SnZrO3 in R-3, rhombohedral
functional: derived from AMSET without the carriers' screening of phonons (r2SCAN's bands fitted to HSE06's, with spin-orbit coupling), and from the phonons' Boltzmann equation (r2SCAN+U+rVV10)
peak figure of merit with holes at 600 K for the lattice scaled from 300 K: 0.022

Al2S3 in R-3c
functional: derived from AMSET without the carriers' screening of phonons (r2SCAN's bands fitted to HSE06's, with spin-orbit coupling), and from the phonons' Boltzmann equation (r2SCAN)
peak figure of merit with holes at 600 K for the lattice scaled from 300 K: 0.122